Simulation summary

ωB97M(2) with measured sublimation enthalpies run on reaction 4/3 RuOF4(g) + 4/3 SiH4(g) → Ru(s) + 1/3 RuO4(g) + 4/3 SiF4(g) + 8/3 H2(g) (remark: the same calculation in ωB97M-V missed its lab check) finished: reaction enthalpy at 298 K = -12.27 eV